Computed values

r2SCAN predicts that substitutional Zn on the Ta site in amorphous Cu₅₀Ta₅₀ (average over sites) (remark: this method missed its lab check; a learned potential made the glass; only 2 sites gave a value; sites were chosen for an easy hop of the host's atom) has an activation energy of the vacancy hop relative to that of Ta itself (difference in barriers minus vacancy binding) of -0.15 eV.